Calculations on ferroelectric orthorhombic ZrO2 (-1% biaxial strain in the (010) plane) with DSH yield a theoretical energy gap of 6.49 eV. When unstrained ZrO2 (phase not stated) is measured, the band gap is 5.8 eV (indirect).
Calculations on orthorhombic CuNiRuTa (Pmmm) with DFT-HSE06 yield a bulk modulus B0 of 237 GPa.
Calculations on orthorhombic B4PAsSb2 (Amm2) (-1.5% biaxial strain in the (010) plane) with DFT-r2SCAN yield a maximum first-shell bond length around antimony of 2.242 angstrom and a (010) out-of-plane strain of 0.483 %.
With MS0, we obtain for monoclinic Zn2SnTl2Te4 (C2/m) (remark: doubtful: it includes the strain energy of another functional's geometry) a formation energy of -0.28 eV per atom.
With N12, we obtain for orthorhombic MoW5 (Cmmm) a theoretical energy gap of 0.00 eV.
Calculations on rhombohedral ordered CaSe0.5Te0.5 (R-3m) with DFT-PBEsol yield a ⟨ε∞⟩ of 6.449 and a static refractive index n(0) averaged over directions of 2.539.
With DFT-PBEsol, we obtain for hexagonal AlRuNb (P-6m2) a bulk modulus B0 of 202 GPa.
With PET-OMat-S (machine-learned potential), we obtain for orthorhombic InPt2Zn (Pmm2) (on the lattice of MgPt2In) a softest optical mode frequency at q = 0 (negative if unstable) of 23.29 cm^-1.
With DFT-PBEsol, we obtain for rhombohedral NaGeP (R3m) a formation energy of -0.29 eV per atom.
Calculations on rhombohedral LiSiNO (R3m) with DFT-PBEsol yield a C33 of 181.1 GPa, a C44 of 36.09 GPa, a νH of 0.255, a polycrystalline P-wave velocity of 8.824 km/s, a transverse acoustic velocity vT in polycrystalline form of 5.058 km/s and a ΘD (elastic) of 789.3 K.
With DFT-PBEsol, we obtain for Ba2PtCu (Amm2) an electronic DOS in a window of about ±0.2 eV centered on the Fermi energy of 0.677 states/eV per atom, an average band velocity magnitude at EF of 4.093 10⁵ m/s, a Voigt–Reuss–Hill shear modulus of 15.15 GPa, a Hill-averaged Young's modulus of 39.35 GPa, an isotropically averaged Drude plasma energy of 3.715 eV and a directionally averaged resistivity–mean free path product of 17.79 10⁻¹⁶ Ω m².
Calculations on tetragonal B2NP (P-4m2) with DFT-PBEsol yield a bulk modulus B0 of 237 GPa.
Calculations on BaRh3B2 (P6/mmm) (+2% biaxial strain in the (0001) plane) with DFT-PBEsol yield a softest optical mode frequency at q = 0 (negative if unstable) of 78.81 cm^-1.
Calculations on tetragonal LuLaCa2 (P4mm) with DFT-HSE06 (remark: without LO-TO splitting) yield a highest optical phonon frequency at Γ of 152 cm^-1.
With PET-MAD-S 1.6 (machine-learned potential), we obtain for half-Heusler HfPtGe (F-43m) a cell volume per atom of 19.1 A^3/atom.
With DFT-r2SCAN, we obtain for Ta3In (Cmmm) a cell volume per atom of 18.8 A^3/atom.